Computed values

Task: estimate the r²SCAN ΔSCF on r²SCAN+rVV10 geometries result for a C atom (in C8H10O2Ru; bonded to 3 C and Ru; one of 2 alike) of reacted tricarbonyl(2,3-dimethylbutadiene)ruthenium (split into C8H10O2Ru (on Mo and O) and CO (on Mo)) on p(2×1)-O/Mo(110) (0.5 ML, threefold hollow) (coverage = 0.89/nm2) (remark: not checked against measurements; other products may be lower).
Answer: core-level C 1s binding-energy shift (relative to C bonded to 3 C and Ru in gaseous Ru(dmbd)(CO)3, after adding the adsorbate-free surface's work function) -1.06 eV, initial-state part of the C 1s shift (relative to C bonded to 3 C and Ru in gaseous Ru(dmbd)(CO)3, after adding the adsorbate-free surface's work function) 1.08 eV and final-state (screening) part of the C 1s shift (relative to C bonded to 3 C and Ru in gaseous Ru(dmbd)(CO)3, after adding the adsorbate-free surface's work function) -2.14 eV